DFT results

r²SCAN run on rhombohedral Al3Ga2As2Sb3 (11-20) (R3m), 6.3 Å film finished: IP = 5.20 eV
HSE run on Cu2SiS3, (010) thin film, about 11 Å thick (on the ordered crystal's own axes) finished: IP = 5.33 eV